First-principles data

Within HSE06-D3(BJ)//r2SCAN+rVV10, the reaction Sc(OH)2* + F* + H2O(g) → Sc(OH)3* + HF(g) at a top Sc atom (originally bonded to 5 F) on fivefold-coordinated site on ScF3(100) (lateral cell area of 1.62 nm²) (remark: not checked against measurements; includes a rearrangement of the surface) is found to have a reaction energy for uptake of the ligand of 0.58 eV.
Within RPBE//r2SCAN+rVV10, the reaction Ti(dmae)* + Hdmae(g) → Ti(dmae)2* + H* (on O) (dmae = 2-dimethylaminoethoxide) at a top Ti atom (originally bonded to 5 O) on pristine rutile TiO2(110) (lateral cell area of 1.15 nm²) (remark: not checked against measurements; a state may be metastable; crowded by its periodic images; sensitive to the slab's thickness) is found to have a reaction energy for uptake of the ligand of 1.41 eV.